| crystal | symmetry | case | method | Bader charge of O (ground state) [e] | change in the Bader charge of O (from the perfect crystal) [e] |
|---|---|---|---|---|---|
| alpha-quartz SiO2 | #154 | defect pair of a F-for-O substitution and an Al-for-Si substitution, charge 0, atom: O with 1 Si at 1.59 Å and 1 Al at 1.70 Å, 1.7 Å from the defect | r²SCAN | -1.61 | 0.01 |